DFT results

vdW-DF2 run on NF3 on bare CoSi2(111) terminated by a Si-Co-Si trilayer, coverage 0.91 per nm², intact (remark: not checked against measurements; at best metastable, as a reacted form is lower in r2SCAN+rVV10) finished: adsorption energy, defined as E(adsorbate/surface) − E(surface) − E(free adsorbate) = -0.17 eV
r²SCAN on HSE06 geometries run on InGaZnO4 (space group P2/m), Mn on Ga's site, Ga and Zn ordered in rows, charge +1, spin 3/2, about Cs symmetry, nucleus: Ga with 4 O at 1.88 to 1.90 Å, 3.15 Å from the atom with the most spin (remark: the isotropic part lacks core polarization; in a test radical the isotropic part was over 25% off the all-electron value) finished: isotropic hyperfine parameter a(⁶⁹Ga) = 16.5 MHz, Ga-69 dipolar hyperfine constant A_dip (A∥ = A_iso + 2A_dip) = 1.16 MHz
HSE06 on r²SCAN geometries run on amorphous In-Ga-Zn oxide (In:Ga:Zn = 1:3:6), Ga atom (neighbours O at 1.83, 1.83, 1.86 and 1.89 Å; nearest metal Zn at 2.74 Å; 4.77 Å from the defect) at an O vacancy (charge +1; the missing O was bonded to 2 Ga and 1 Zn; nearest metals Ga at 1.7 Å, Zn at 2.6 Å, Zn at 3.1 Å, Ga at 3.2 Å and Zn at 3.5 Å) (remark: a learned potential made the glass; this form is never the stable one in HSE06) finished: Ns↑ − Ns↓ in the atom's PAW sphere = 0.004 electrons, p-projected spin density integrated over the atomic PAW sphere = 0.003 electrons, d-orbital spin population in the atom's PAW sphere = 0.001 electrons
transition-state theory on RPBE//r²SCAN+rVV10 run on clean Si(111)-2×2 with adatoms, reaction SiH3Cl(g) → SiH2Cl* + H* (dissociative adsorption; SiH2Cl goes to the Si rest atom and H to the Si adatom) at an adatom and the nearest rest atom (bare Si and bare Si), 1.54 nm² cell (remark: r2SCAN+rVV10 missed its lab check on barriers) finished: common logarithm of the reaction rate in s⁻¹ per open site under 1 Torr of reactant gas at 400 °C = -4.6, common logarithm of the reaction rate in s⁻¹ per open site under 1 Torr of reactant gas at 600 °C = -3.0, common logarithm of the reaction rate in s⁻¹ per open site under 1 Torr of reactant gas at 800 °C = -2.0, common logarithm of the reaction rate in s⁻¹ per open site under 1 Torr of reactant gas at 1000 °C = -1.3
scalar-relativistic r²SCAN run on two-atom system of uncharged Be and Mn in free space, lowest electronic state found, classical scattering by the repulsive part of the potential, Be striking Mn at rest, by laboratory energy (remark: not checked against measurements) finished: Sn at 116 eV = 47.0 eV Å², Sn at 349 eV = 75.1 eV Å², Sn at 1164 eV = 103 eV Å², Sn at 3492 eV = 121 eV Å²
CCSD(T)//ωB97X-D3(BJ) run on the gas-phase dissociative ionization e⁻ + SiCl(OMe) → SiCl⁺ + OCH3 + 2 e⁻ (remark: not checked against measurements) finished: reaction threshold energy from thermochemistry at 0 K = 12.14 eV
ωB97M-V//ωB97X-D3(BJ) run on gaseous WOBr3, name: tribromooxotungsten finished: tungsten 5d content of the orbital containing the added electron in the relaxed negative ion = 67 %, bromine 4p content of the orbital containing the added electron in the relaxed negative ion = 25 %, rms radius of the anion orbital holding the extra electron after geometry relaxation = 1.8 Å
CCSD(T)//ωB97X-D3(BJ) run on gas-phase dissociative electron attachment e⁻ + TeMe(CF3) → Te(CF3) + CH3⁻ (remark: not checked against measurements) finished: reaction threshold energy from thermochemistry at 0 K = 2.27 eV
HSE run on 3C-SiC (space group F-43m), Li on Si's site, with the pure elements as reservoirs (remark: not checked against measurements) finished: defect formation energy at the valence band maximum (q = -3) = 11.11 eV
PBE0-D3(BJ)//ωB97X-D3(BJ) run on gaseous MnCp2, name: bis(cyclopentadienyl)manganese (remark: not checked against measurements; the double hybrid and the other functionals disagree; a ground state's spin is unsure) finished: EA (adiabatic) = 0.42 eV
rev-vdW-DF2 run on β-Si3N4(0001) with 6.0 NH2 and 6.0 NH per nm², band of the antisymmetric N-H stretch of hydrogen-bonded NH2 bonded to two Si (one mode per cell) at the reacting site after the step N-MoF5* + NH3 → N-MoF4(NH2)* + HF (earlier: MoF6 binds at N-H and loses F as HF; one surface proton had also moved), 1.5 nm² cell (remark: not checked against measurements; the product may have lower forms) finished: IR intensity per cell with the field normal to the surface = 120 km/mol
transition-state theory on r²SCAN+rVV10 run on bare Co(0001), HfCl4 adsorbed on a full inhibitor layer of aniline (bound by aniline → C6H6N* + ½ H2; 2.0 per nm²), 1.47 nm² cell (remark: not checked against measurements; the inhibitors move aside, over an unknown barrier; with estimated vibrations) finished: activation energy for molecular desorption from the Arrhenius equation at 250 °C = 2.06 eV, log10 of the frequency factor for molecular desorption in s⁻¹ at 250 °C = 17.5, base-10 logarithm of the rate constant for desorption of the intact molecule in s⁻¹ at 150 °C = -7.0, base-10 logarithm of the rate constant for desorption of the intact molecule in s⁻¹ at 250 °C = -2.3, base-10 logarithm of the rate constant for desorption of the intact molecule in s⁻¹ at 350 °C = 0.9
ωB97M-V/SMD//B3LYP-D4 run on Al–O scission reaction between HF and a water-solvated aluminum silicate cluster (Al(OH)2(H2O)-OSi(OH)3), 3 further explicit waters, etchant at 1 mol/L, a path on which the metal first binds the new group (remark: this method missed its lab check; the metal has fewer neighbors than in many solids, so may react far more easily than its film; the metal may hold too few waters; ωB97M-V's barriers on metals are below measured ones; forms with a further bridge, which can be much lower, were left out) finished: ΔE‡_elec(gas) contribution to ΔG‡ (25 °C) = 64.0 kJ/mol, continuum solvation contribution to ΔG‡ at 25 °C = -23.2 kJ/mol, zero-point correction to the Gibbs free energy barrier at 25 °C = -2.1 kJ/mol, ΔH‡_thermal (25 °C, excl. ZPE) = -2.7 kJ/mol, −TΔS‡ at 25 °C = 5.6 kJ/mol
r²SCAN+rVV10 run on polar orthorhombic (Pca21) HfO2 with Al on 12.5% of the cation sites and F on 6.25% of the anion sites, stress-free, one quasi-random Hf28Al4O60F4 cell (remark: a more distorted form of the stress-free polar phase is lower) finished: volume per cation = 32.83 Å³, mean polar displacement of the anions from their fluorite sites = 0.233 Å
RPBE + harmonic transition-state theory on rescaled r²SCAN geometries and vibrations run on titanium disilicide (space group #70), O_i migration, with a the shortest axis and c the longest, in the slowest direction, along [010] (remark: not checked against measurements; reaching this path from the most stable site may cost more) finished: log10 diffusivity (m²/s, T = 100 °C) = -12.7, log10 diffusivity (m²/s, T = 400 °C) = -10.1, log10 diffusivity (m²/s, T = 800 °C) = -8.9, apparent activation energy of the diffusion coefficient at 400 °C = 0.43 eV, log10 of the diffusion pre-exponential factor D0 (m²/s) at 400 °C = -6.8
r²SCAN run on amorphous 2:1:2 indium-gallium-zinc oxide, In atom (bonded to 6 O; 3.37 Å from the defect) at an O vacancy holding one H (charge +1; as H on metal; the missing O was bonded to 1 In and 2 Ga; nearest metals Ga at 2.1 Å, Ga at 2.4 Å, In at 2.7 Å, Zn at 3.2 Å and Zn at 3.2 Å) (remark: such values missed their lab check, which had only other elements; a learned potential made the glass) finished: ¹¹⁵In quadrupole coupling C_Q (eQV_zz/h) = -222 MHz, η (EFG) = 0.86
r²SCAN+rVV10 run on atomic Cl adsorbed on α-quartz SiO2(0001) with 9.7 F per nm², coverage 0.70 per nm² (remark: not checked against measurements) finished: adsorption energy, defined as E(adsorbate/surface) − E(surface) − E(free adsorbate) = -0.19 eV, adsorption energy E_ads, with ½ E(Cl2) as the adsorbate reference = 1.12 eV
PBEsol on rescaled r²SCAN geometries run on molybdenum (space group #229), freestanding 2.9-nm-thick (110)-oriented thin film, 13 atomic layers, 300 K, current along [001] (remark: not checked against measurements) finished: width-normalized ballistic conductance at ΔEF = -0.2 eV = 46.7 G₀/nm, width-normalized ballistic conductance at ΔEF = -0.1 eV = 48.9 G₀/nm, width-normalized ballistic conductance at ΔEF = +0.1 eV = 52.0 G₀/nm, width-normalized ballistic conductance at ΔEF = +0.2 eV = 55.8 G₀/nm
transition-state theory on optB88-vdW//r²SCAN+rVV10 run on bare W(110), reaction Hf(NMe2)4 → Hf(NMe2)3* + NMe2* (Hf(NMe2)4 = tetrakis(dimethylamido)hafnium) at a full inhibitor layer of trichloro(propyl)silane (bound by Si(nPr)Cl3 → SiC3H7* + 3 Cl*; 1.3 per nm²), 1.48 nm² cell, gas at 10 Pa (remark: not checked against measurements; from a constrained structure, not a true saddle; the inhibitors move aside, over an unknown barrier; with estimated vibrations) finished: Arrhenius Ea of the reaction from the adsorbed state at 250 °C = 0.25 eV, common logarithm of the forward reaction rate coefficient (per second, from the adsorbed state) at 250 °C = 10.4, log kb (base 10, backward reaction, s⁻¹) at 250 °C = 4.6, log10 of the gross forward rate per site in s⁻¹ at 250 °C, not corrected for the reverse reaction = 4.1
GGA-PBEsol run on BaAl2 (space group Fd-3m), r2SCAN structure finished: G/A (ballistic) across (001) = 0.506 ×10¹⁵ S/m², G/A (ballistic) across (110) = 0.518 ×10¹⁵ S/m², G/A (ballistic) across (111) = 0.522 ×10¹⁵ S/m²
r²SCAN+rVV10 run on zinc blende Ga0.75Sc0.25N with In on 4.17% of the cation sites, stress-free, one quasi-random Ga34Sc12In2N48 cell finished: mean net Bader charge of Ga = 1.63 e, mean net Bader charge of Sc = 1.88 e, mean net Bader charge of In = 1.51 e, mean net Bader charge of N = -1.69 e
HSE run on hexagonal gallium mononitride, N vacancy, in its lowest form at each charge (remark: a charge isn't stable at this strain; not checked against measurements) finished: CTL (+1/0) referenced to the valence band edge, cell volume changed hydrostatically by +1.5% = 3.154 eV, (+1/0) charge transition level above the VBM at +2% biaxial strain in the (001) plane = 3.094 eV
r²SCAN run on hafnium(IV) oxide (space group #14), baddeleyite structure, axes a < b < c, β = 100°, in shear on (101) along [010], other stresses relaxed finished: lowest Γ-point optical mode frequency at a shear strain of 15.8% (imaginary frequencies given as negative) = 2.11 THz
transition-state theory on r²SCAN+rVV10 run on a-Al2O3 with an OH site density of 7.2 sites/nm², reaction [C2H3O2]* + Mo(cht)(CO)3 → [C2H3O2]Mo(cht)(CO)2* + CO (Mo(cht)(CO)3 = tricarbonyl(cycloheptatriene)molybdenum) at a full inhibitor layer of acetic acid (bound by AcOH + OH* → C2H3O2* + H2O; 5.4 per nm²), 1.11 nm² cell, gas at 10 Pa (remark: not checked against measurements; an unconfirmed saddle; one patch of a glass that a learned potential made; the reference layer relaxed to a lower form; the slab has a lower form; with estimated vibrations) finished: log10 of the net rate per site in s⁻¹ at 150 °C, ignoring competing reactions = -13.1, log10 of the net rate per site in s⁻¹ at 250 °C, ignoring competing reactions = -10.8, log10 of the net rate per site in s⁻¹ at 350 °C, ignoring competing reactions = -9.1
ωB97M-V/SMD//B3LYP-D4 run on first TS in the Si-Ge bond-breaking reaction of HF2⁻(aq) with the SiGe model cluster SiHF2-GeH3, 3 further explicit waters, etchant at 1 mol/L, associative path; at this point: Si-F forms finished: Wiberg bond index (WBI) for the Si-Ge bond to the departing group = 0.94, intrinsic atomic orbital (IAO) charge on the Si center = 1.35 e, IAO-derived partial atomic charge on the Ge being displaced = 0.18 e, Wiberg bond index of the forming Si–F bond = 0.14
PBE0-D3(BJ) run on gas-phase reaction TiCp2(NMe2)2 → TiCp2H(NMe2) + MeN=CH2 finished: magnitude of the imaginary frequency at the transition state = 252 cm⁻¹, length of the C-H bond being cleaved at the first-order saddle point = 1.389 Å, length of the Ti-N bond being cleaved at the first-order saddle point = 2.974 Å, transition-state Ti-H bond length (bond being formed) = 1.745 Å
transition-state theory on optB88-vdW//r²SCAN+rVV10 (no better than guessing on published processes) run on pristine W(110) compared with an amorphous Si3N4 surface carrying 4.3 NH2 and 4.3 NH groups per nm², initial uptake of HfI4 after the inhibitor acetic acid (100 Pa; a full layer wherever it stays), precursor at 10 Pa (remark: r2SCAN+rVV10 missed its lab check on sticking probabilities; first steps on ideal surfaces, not a film's selectivity; one patch of a glass that a learned potential made; the limits are for a further step that takes 1 s or no time; the slab has a lower form; this approach missed its lab check on selectivity; uptake on Si3N4 may be too low; uptake on W(110) may be too low) finished: minimum log10 ratio of the uptake rate on W(110) to that on Si3N4 at 150 °C = -52.8, upper bound for the uptake rate on W(110) relative to that on Si3N4, as log10, at 150 °C = -42.7
r²SCAN+rVV10 run on SiH3(NMe2) adsorbed on bare NiSi(010), in the setting Pnma, whose b is the shortest axis, coverage 0.89 per nm², intact (remark: the thin slab distorts; the surface is metastable, as it has a lower form) finished: energy cost of deforming the surface to its adsorbed geometry = 0.48 eV, distortion energy of the adsorbate, E_dist,ads = 1.88 eV, interaction energy of the deformed adsorbate and surface = -4.62 eV, E_ads,nl (nonlocal dispersion part of the adsorption energy) = -0.51 eV
r²SCAN run on amorphous 1:1:2 indium-gallium-zinc oxide, O atom (bonded to 1 In and 2 Ga; 2.79 Å from the defect) at an O vacancy (charge 0; the missing O was bonded to 1 In, 1 Ga and 2 Zn; nearest metals Ga at 1.7 Å, Zn at 1.7 Å, In at 1.8 Å, Zn at 2.3 Å and In at 3.4 Å) (remark: such values missed their lab check; a learned potential made the glass; the sign means little, as η is near 1) finished: ¹⁷O quadrupole coupling constant (C_Q) = -4.82 MHz, η (EFG) = 0.96
DD-r²SCAN run on B1 magnesium monoxide, O vacancy, in its lowest form at each charge (remark: not checked against measurements) finished: isotropic elastic dipole in charge state +2 with the Fermi level at the VBM (positive for lattice expansion) = 6.7 eV
r²SCAN + Landauer transport run on interstitial C at the asymmetric 53° grain boundary (12 -10 -2 3)/(-4 -6 10 13) in hcp Ru, site ranked 24 of 123 from the most stable by a learned potential, 0.77 solute atoms per nm² (remark: this method missed its lab check on pure metals' clean boundaries) finished: ΔRA relative to the clean boundary = 0.019 fΩ m², AR = 0.805 fΩ m², mean electron reflection probability, (12 -10 -2 3)-grain side = 52.5 %, mean electron reflection probability, (-4 -6 10 13)-grain side = 59.6 %, G/A (Landauer) = 0.6963 ×10¹⁵ S/m²
rev-vdW-DF2 on r²SCAN+rVV10 geometries run on organosilicate glass (SiCOH) with CH3/Si = 1/3 (Si30C10O55H30 model), reaction Si-O + NH3 → Si-NH2 + H-O of one molecule with one Si-O bond, at one 1.63 Å bond picked for a low product, with the attacked Si bonded to 3 O and 1 C, and the leaving O to 2 Si at an angle of 151° to the bond (remark: not checked against measurements; the glass is a bond-switching model) finished: encounter complex energy relative to the infinitely separated molecule and glass = -0.17 eV